Simulation summary

GGA-PBE run on NaPb2LaTi4O12 [P-42m] finished: volume = 12.1 Å³ per atom